Calculated properties

| Compound | Symmetry | Functional | avg. distance from In to its 8 NNs [Å] |
|---|---|---|---|
| orthorhombic In$_2$AlCo$_3$Ir$_3$Hf$_3$ | Imm2, No. 44 | r2SCAN | 2.774 |
| orthorhombic Pd$_6$Sc$_3$InLuY | Imm2, No. 44 | r2SCAN | 2.912 |